{"formula": "CoNiVSi₃", "sg": "I2₁2₁2₁, no. 24", "xc": "DFT (LDA)", "remark": "doubtful: it includes the strain energy of another functional's geometry", "mixing energy relative to Co₂VSi₃ and Ni₂VSi₃ in the P-4m2 structure [meV per atom]": -43.54}